{"compound": "wurtzite AlSb", "space_group": "P63mc", "system": "Al_{i}", "method": "r2SCAN+rVV10 with HSE06 band edges", "number of unpaired electrons (q = +1)": 0.00, "number of unpaired electrons (q = 0)": 1}
{"compound": "monoclinic HfO2", "system": "Lu_{Hf}-Lu_{Hf} pair", "method": "DFT-r2SCAN", "remark": "the host may rearrange around Lu_Hf–Lu_Hf(0)", "(0/2-) CTL above the VBM [eV]": 0.35}
{"compound": "pseudowollastonite (CaSiO3)", "space_group": "C2/c", "system": "P_{Si}, at (0.21, 0.46, 0.12), Wyckoff 8f", "method": "r2SCAN with HSE06 band edges", "(+/-) CTL above the VBM [eV]": 4.77, "(+/-) CTL below the CBM [eV]": 1.77}
{"compound": "tetragonal Ba4In2Te2S5(001) slab", "space_group": "P4/mbm", "system": "terminated by a half-occupied layer of Te over In, from the bulk band edges", "method": "r2SCAN+rVV10", "IP [eV]": 6.25}
{"compound": "monoclinic Cu2Al2Te3Se", "space_group": "C2", "system": "Cr_{Cu}, in the growth environment that most promotes this defect", "method": "r2SCAN+rVV10 with HSE06 band edges", "ΔEf(q = +1) with the Fermi energy at the VBM [eV]": 0.80, "ΔEf(q = 0) with the Fermi energy at the VBM [eV]": 1.38, "ΔEf(q = -2) with the Fermi energy at the VBM [eV]": 5.92}
{"compound": "tetragonal Cd2OSe", "space_group": "I-42d", "system": "Cd_{Se}", "method": "r2SCAN with HSE06 band edges", "(2+/+) CTL above the VBM [eV]": 0.80, "(2+/+) CTL below the CBM [eV]": 0.03, "(+/0) CTL above the VBM [eV]": 0.83, "(+/0) CTL below the CBM [eV]": 0.01}
{"compound": "hexagonal PbTaS2(10-11) slab", "space_group": "P63/mmc", "system": "terminated by a half-occupied layer of Pb over S", "method": "DFT-r2SCAN", "work function Φ [eV]": 4.40}
{"compound": "monoclinic YP5(100) slab", "space_group": "P21/m", "system": "terminated by a half-occupied layer of Y over 3 P, from the bulk band edges", "method": "DFT-HSE06", "IP [eV]": 4.91}